{"formula": "tetragonal As4CrLa2Pd3", "sg": "P-4m2, no. 115", "xc": "DFT-r2SCAN", "La 5d orbital occupancy per atom": 2.1, "occupied La 5d band centre relative to EF [eV]": -2.93, "La 4f orbital occupancy per atom": 0.2, "occupied La 4f band centre relative to EF [eV]": -1.94, "Cr 3d orbital occupancy per atom": 4.9, "occupied Cr 3d band centre relative to EF [eV]": -1.92}
{"formula": "rhombohedral KO2Y", "sg": "R-3m, no. 166", "xc": "DFT-r2SCAN", "K 3p orbital occupancy per atom": 6.0, "barycentre of the filled part of the K 3p band referenced to the valence band edge Ev [eV]": -12.16, "Y 4d orbital occupancy per atom": 1.2, "barycentre of the filled part of the Y 4d band referenced to the valence band edge Ev [eV]": -1.53, "O 2p orbital occupancy per atom": 5.1, "barycentre of the filled part of the O 2p band referenced to the valence band edge Ev [eV]": -1.02}
{"formula": "monoclinic CoGa3Y2", "sg": "Cm, no. 8", "xc": "DFT-r2SCAN", "largest sphere-integrated spin magnetic moment [μB]": 1.59}
{"formula": "monoclinic Ba5Bi2O10", "sg": "Cc, no. 9", "xc": "DFT-r2SCAN", "B/G ratio": 2.12, "compressional wave velocity [km s⁻¹]": 3.77, "transverse wave speed cT [km s⁻¹]": 2.03, "mean sound speed [km s⁻¹]": 2.26, "T_Debye [K]": 255, "amorphous limit of the lattice thermal conductivity [W m-1 K-1]": 0.62}
{"formula": "cubic CrGeMnRu", "sg": "F-43m, no. 216", "xc": "DFT-r2SCAN", "net spin moment [μB/atom]": 0.26}
{"formula": "Sc2AgIn", "sg": "P4/mmm", "xc": "DFT-r2SCAN", "nearest-neighbour bond length d(Sc–Ag) [angstrom]": 2.95, "nearest-neighbour bond length d(Sc–In) [angstrom]": 3.09}
{"formula": "monoclinic KNa3Se6U2", "sg": "C2/m, no. 12", "xc": "r²SCAN+rVV10", "formation enthalpy [eV/atom]": -1.49}
{"formula": "triclinic C8H30N4O24Sc2", "sg": "P-1, no. 2", "xc": "r²SCAN+rVV10 shifted to the HSE06 gap", "principal index of refraction at λ = 589 nm with vibration direction 43° from c": 1.48, "refractive index for 589 nm light polarised at an angle of 21° to the b-axis": 1.62, "index of refraction at 36° to the a-axis for a wavelength of 589 nm": 1.65}
{"formula": "orthorhombic AlCa6Mg5", "sg": "Immm, no. 71", "xc": "DFT-r2SCAN", "spectral reflectance R(λ) at 450 nm [%]": 58, "spectral reflectance R(λ) at 550 nm [%]": 61, "spectral reflectance R(λ) at 633 nm [%]": 58, "spectral reflectance R(λ) at 650 nm [%]": 58}
{"formula": "monoclinic FeOSSr", "sg": "P21/m, no. 11", "xc": "DFT-r2SCAN", "CBM effective mass [m_e]": 1.50}
{"formula": "rhombohedral AuCuPd2Sc4", "sg": "R-3m, no. 166", "xc": "DFT-r2SCAN", "principal EFG component Vzz at the Pd site [×10²¹ V/m²]": -0.04, "principal EFG component Vzz at the Cu site [×10²¹ V/m²]": 0.32, "electric field gradient asymmetry η at the copper nucleus": 0.00, "Cu quadrupolar coupling constant CQ (absolute value) [MHz]": 1.69, "highest ν_NQR(Cu) [MHz]": 0.843}
{"formula": "tetragonal Ba2RhRuSi2", "sg": "P-4m2, no. 115", "xc": "r²SCAN+rVV10", "inverse volume compressibility [GPa]": 23.5}
{"formula": "Y6NiS5", "sg": "C2/m", "xc": "DFT-r2SCAN", "atomic volume [Å³/atom]": 21.5}
{"formula": "V2O5", "sg": "C2/m", "xc": "DFT-r2SCAN", "B/G ratio": 1.84, "compressional wave velocity [km s⁻¹]": 5.70, "transverse wave speed cT [km s⁻¹]": 3.20, "mean sound speed [km s⁻¹]": 3.56, "T_Debye [K]": 453, "amorphous limit of the lattice thermal conductivity [W m-1 K-1]": 1.2}
{"formula": "orthorhombic GeIr2Sn", "sg": "Pmmn, no. 59", "xc": "DFT-r2SCAN", "worst-axis resistivity scaling figure of merit ρ0 × λ [×10⁻¹⁶ Ω m²]": 20.7}
{"formula": "La2Ni4PdSb3", "sg": "P-4m2", "xc": "DFT-r2SCAN", "Pd quadrupolar coupling constant CQ (absolute value) [MHz]": 86.6, "highest ν_NQR(Pd) [MHz]": 26.0}